Simulation summary

[r²SCAN] Mg3Pd2Cu [P4/mmm, tetragonal]: volume = 16 Å³ per atom